Computed values

At the r²SCAN level, Ni grain-boundary diffusion in fcc Ag along the Σ5 (210)[001] symmetric tilt boundary (remark: this method missed its lab check) shows a migration barrier of the pair of substitutional Ni and a vacancy on Ag sites (along [001]) of 0.84 eV and a migration barrier of the pair of substitutional Ni and a vacancy on Ag sites (along [1-20]) of 0.93 eV.